Computed values

| formula | symmetry | system | theory | result |
|---|---|---|---|---|
| trigonal Zr2S2SeTe | P3m1 | biaxially strained by +1.5% in the (0001) plane | LDA | lowest optical phonon frequency at Γ (imaginary shown as negative) 30.00 cm^-1 |
| trigonal Ca2SF2 | P-3m1 | [0001], [1-100] shear strain component = +4.5% | PET-OMat-S (machine-learned potential) | lowest optical phonon frequency at Γ (imaginary shown as negative) 137.9 cm^-1 |
| tetragonal HfAg2LiNaS4 | P-42m | biaxially strained by +2% in the (001) plane | GGA-PBEsol | lowest optical phonon frequency at Γ (imaginary shown as negative) 45.12 cm^-1; average electronic part of the relative permittivity 4.460; directionally averaged long-wavelength refractive index 2.112; extraordinary minus ordinary refractive index -0.228 |
| monoclinic copper(III) fluoride | C2/m | biaxially strained by -0.8% in the (001) plane | HSE06+D3(BJ) | lowest optical phonon frequency at Γ (imaginary shown as negative) 170.5 cm^-1 |